A Ga atom (bonded to 4 O; 2.88 Å from the defect) at an O vacancy with one H 2.4 Å away (charge -1; as H on metal; the missing O was bonded to 2 Ga and 1 Zn; the metals nearest to the vacant site are Ga at 1.5 Å, Zn at 1.7 Å, Ga at 2.1 Å, Ga at 2.6 Å and Ga at 2.9 Å) in amorphous gallium-zinc oxide (5:1 Ga:Zn) was studied in HSE06 on r2SCAN geometries (remark: such values missed their lab check; a learned potential made the glass; metals trap two of the electrons), where its ⁷¹Ga quadrupole coupling constant (C_Q) equals 13.7 MHz. Within LAK on r2SCAN geometries, a Ga atom (bonded to 4 O at 1.81 to 1.94 Å) in amorphous indium-gallium oxide (1:5 In:Ga) (defect-free, melt-quenched sample 5) (remark: such values missed their lab check; a learned potential made the glass) is found to have a ⁷¹Ga quadrupole coupling constant (C_Q) of 24.6 MHz. A Ga atom (bonded to 4 O; 3.93 Å from the defect) at an O vacancy (charge 0; the missing O was bonded to 3 In and 1 Ga; nearest metals Ga at 1.6 Å, In at 2.1 Å, In at 2.6 Å, In at 2.6 Å and Ga at 3.6 Å) in amorphous indium-gallium oxide (1:1 In:Ga) was studied in r²SCAN (remark: such values missed their lab check; a learned potential made the glass), where its ⁷¹Ga quadrupole coupling constant (C_Q) equals 20.1 MHz and its electric-field-gradient (EFG) asymmetry η equals 0.21. A Ga atom (bonded to 4 O; 3.61 Å from the defect) at an O vacancy (charge +2; the missing O was bonded to 4 Zn; nearest metals Zn at 1.6 Å, Zn at 1.9 Å, Zn at 2.2 Å, Zn at 2.5 Å and Zn at 3.1 Å) in amorphous gallium-zinc oxide (1:5 Ga:Zn) was studied in r²SCAN (remark: such values missed their lab check; a learned potential made the glass; includes a lasting rearrangement of the glass), where its ⁷¹Ga quadrupole coupling constant (C_Q) equals 13.4 MHz and its electric-field-gradient (EFG) asymmetry η equals 0.86. Within r²SCAN, a Ga atom (bonded to 4 O; 2.58 Å from the defect) at an O vacancy holding two H (charge +2; as one H on metal and a hydroxyl; the missing O was bonded to 1 In, 1 Ga and 1 Zn; nearest metals Ga at 2.1 Å, Zn at 2.2 Å, In at 2.7 Å, Ga at 2.8 Å and Zn at 3.1 Å) in amorphous InGaZnO_x (In/Ga/Zn molar ratio 1/4/1) (remark: such values missed their lab check; a learned potential made the glass) is found to have a ⁷¹Ga quadrupole coupling constant (C_Q) of 22.1 MHz and an electric-field-gradient (EFG) asymmetry η of 0.86. Within LAK on r2SCAN geometries, a Ga atom (bonded to 4 O; 3.92 Å from the defect) at interstitial H (charge +1; as a hydroxyl; nearest metals Ga at 2.3 Å, Ga at 2.4 Å, Ga at 2.6 Å, Ga at 3.3 Å and Ga at 3.3 Å) in amorphous gallium-zinc oxide (2:1 Ga:Zn) (remark: such values missed their lab check; a learned potential made the glass) is found to have a ⁷¹Ga quadrupole coupling constant (C_Q) of 18.6 MHz. Within LAK on r2SCAN geometries, a Ga atom (neighbours O at 1.80, 1.85, 1.85 and 1.86 Å; nearest metal In at 2.98 Å; 3.42 Å from the defect) at an O vacancy (charge +2; the missing O was bonded to 2 Ga and 1 Zn; nearest metals Ga at 1.7 Å, Ga at 2.3 Å, Zn at 2.5 Å, Ga at 3.4 Å and Zn at 3.7 Å) in amorphous InGaZnO_x (In/Ga/Zn molar ratio 2/3/1) (remark: such values missed their lab check; a learned potential made the glass; includes a lasting rearrangement of the glass) is found to have a ⁷¹Ga quadrupole coupling constant (C_Q) of -13.1 MHz and an electric-field-gradient (EFG) asymmetry η of 0.43. A Ga atom (neighbours O at 1.79, 1.83 and 1.88 Å; H at 1.65 Å; nearest metal Ga at 2.96 Å; 1.65 Å from the defect) at an O vacancy holding two H (charge +2; as one H on metal and a hydroxyl; the missing O was bonded to 2 Ga; nearest metals Ga at 1.8 Å, Ga at 2.0 Å, Ga at 2.7 Å, In at 3.3 Å and In at 3.5 Å) in amorphous In-Ga oxide (In:Ga = 1:2) was studied in r²SCAN (remark: such values missed their lab check; a learned potential made the glass; the sign means little, as η is near 1), where its ⁷¹Ga quadrupole coupling constant (C_Q) equals 23.3 MHz and its electric-field-gradient (EFG) asymmetry η equals 0.98. Within HSE06 on r2SCAN geometries, a Ga atom (bonded to 4 O; 2.39 Å from the defect) at an O vacancy holding two H (charge +2; as one H on metal and a hydroxyl; the missing O was bonded to 4 Zn; nearest metals Zn at 1.8 Å, Zn at 2.1 Å, Zn at 2.7 Å, Zn at 2.9 Å and Ga at 3.5 Å) in amorphous InGaZnO_x (In/Ga/Zn molar ratio 1/3/6) (remark: such values missed their lab check; a learned potential made the glass) is found to have a ⁷¹Ga quadrupole coupling constant (C_Q) of 25.8 MHz. A Ga atom (bonded to 5 O; 3.86 Å from the defect) at an O vacancy (charge 0; the missing O was bonded to 1 Ga and 3 Zn; nearest metals Zn at 1.4 Å, Zn at 1.8 Å, Zn at 2.1 Å, Ga at 2.2 Å and Ga at 3.5 Å) in amorphous gallium-zinc oxide (1:1 Ga:Zn) was studied in r²SCAN (remark: such values missed their lab check; a learned potential made the glass), where its ⁷¹Ga quadrupole coupling constant (C_Q) equals -22.0 MHz and its electric-field-gradient (EFG) asymmetry η equals 0.77. A Ga atom (bonded to 4 O at 1.82 to 1.86 Å) (the lower in coupling of 2 such) in amorphous Ga2O3 (defect-free, quenched sample 6) was studied in LAK on r2SCAN geometries (remark: such values missed their lab check; a learned potential made the glass), where its ⁷¹Ga quadrupole coupling constant (C_Q) equals -11.6 MHz. Within HSE06 on r2SCAN geometries, a Ga atom (bonded to 5 O; 3.85 Å from the defect) at interstitial H (charge -1; as H on metal; nearest metals Zn at 1.8 Å, In at 2.0 Å, Zn at 2.6 Å, Ga at 2.8 Å and Ga at 2.9 Å) in amorphous InGaZnO_x (In/Ga/Zn molar ratio 1/3/2) (remark: such values missed their lab check; a learned potential made the glass; usually not the lowest form at this charge) is found to have a ⁷¹Ga quadrupole coupling constant (C_Q) of 4.8 MHz. A Ga atom (bonded to 5 O at 1.85 to 2.31 Å) in amorphous InGaZnO_x (In/Ga/Zn molar ratio 3/1/1) (defect-free, melt-quenched sample 6) was studied in r2SCAN with semicore states (remark: such values missed their lab check; a learned potential made the glass), where its ⁷¹Ga quadrupole coupling constant (C_Q) equals -23.4 MHz. Within LAK on r2SCAN geometries, a Ga atom (bonded to 4 O; 2.88 Å from the defect) at interstitial H (charge -1; as H on metal; nearest metals Ga at 1.6 Å, Ga at 2.7 Å, Ga at 2.9 Å, Zn at 3.2 Å and Zn at 3.4 Å) in amorphous InGaZnO_x (In/Ga/Zn molar ratio 1/2/1) (remark: such values missed their lab check; a learned potential made the glass; usually not the lowest form at this charge) is found to have a ⁷¹Ga quadrupole coupling constant (C_Q) of 19.0 MHz. Within LAK on r2SCAN geometries, a Ga atom (bonded to 4 O; 2.93 Å from the defect) at an O vacancy (charge +2; the missing O was bonded to 2 Ga and 1 Zn; nearest metals Zn at 2.8 Å, Ga at 2.9 Å, Ga at 3.0 Å, Zn at 3.0 Å and Ga at 3.3 Å) in amorphous gallium-zinc oxide (1:2 Ga:Zn) (remark: such values missed their lab check; a learned potential made the glass; includes a lasting rearrangement of the glass) is found to have a ⁷¹Ga quadrupole coupling constant (C_Q) of 25.0 MHz. A Ga atom (with a share of the trapped electrons; neighbours O at 1.88, 1.91, 1.95 and 2.11 Å; nearest metal Ga at 2.49 Å; 2.09 Å from the defect) at an O vacancy holding one H (charge -1; as H on metal; the missing O was bonded to 2 In and 2 Ga; nearest metals In at 1.9 Å, Ga at 2.1 Å, In at 2.2 Å, Ga at 2.3 Å and Ga at 3.4 Å) in amorphous indium-gallium oxide (2:1 In:Ga) was studied in HSE06 on r2SCAN geometries (remark: such values missed their lab check; a learned potential made the glass; it may ionize in a larger cell; metals trap two of the electrons, and in HSE06 such forms are almost never as stable as charge +1; includes a lasting rearrangement of the glass), where its ⁷¹Ga quadrupole coupling constant (C_Q) equals -17.4 MHz and its electric-field-gradient (EFG) asymmetry η equals 0.69. Within HSE06 on r2SCAN geometries, a Ga atom (bonded to 4 O; 2.49 Å from the defect) at an O vacancy holding two H (charge +2; as one H on metal and a hydroxyl; the missing O was bonded to 3 In and 1 Ga; nearest metals In at 2.1 Å, In at 2.2 Å, Ga at 2.4 Å, In at 2.4 Å and Ga at 3.7 Å) in amorphous InGaZnO_x (In/Ga/Zn molar ratio 3/2/1) (remark: such values missed their lab check; a learned potential made the glass) is found to have a ⁷¹Ga quadrupole coupling constant (C_Q) of 21.8 MHz. Within LAK on r2SCAN geometries, a Ga atom (bonded to 5 O; 3.96 Å from the defect) at an O vacancy with one H 4.0 Å away (charge -1; as H on metal; the missing O was bonded to 1 In, 1 Ga and 1 Zn; the metals nearest to the vacant site are Ga at 1.4 Å, In at 1.7 Å, Zn at 2.2 Å, Zn at 3.3 Å and In at 3.5 Å) in InGaZnO4 in the amorphous state (remark: such values missed their lab check; a learned potential made the glass; metals trap two of the electrons, and in HSE06 such forms are almost never as stable as charge +1) is found to have a ⁷¹Ga quadrupole coupling constant (C_Q) of -9.9 MHz. A Ga atom (bonded to 4 O; 3.18 Å from the defect) at interstitial H (charge +1; as a hydroxyl; nearest metals Zn at 2.3 Å, Zn at 2.4 Å, Ga at 2.8 Å, Zn at 3.1 Å and Ga at 3.2 Å) in amorphous InGaZnO_x (In/Ga/Zn molar ratio 1/1/2) was studied in LAK on r2SCAN geometries (remark: such values missed their lab check; a learned potential made the glass), where its ⁷¹Ga quadrupole coupling constant (C_Q) equals 20.0 MHz. A Ga atom (bonded to 5 O; 3.67 Å from the defect) at an O vacancy holding one H (charge -1; as H on metal; the missing O was bonded to 3 In and 1 Zn; nearest metals In at 1.6 Å, In at 2.0 Å, Zn at 2.1 Å, In at 2.7 Å and In at 3.4 Å) in amorphous InGaZnO_x (In/Ga/Zn molar ratio 5/1/3) was studied in HSE06 on r2SCAN geometries (remark: such values missed their lab check; a learned potential made the glass; it may ionize in a larger cell; metals trap two of the electrons, and in HSE06 such forms are almost never as stable as charge +1), where its ⁷¹Ga quadrupole coupling constant (C_Q) equals -25.6 MHz.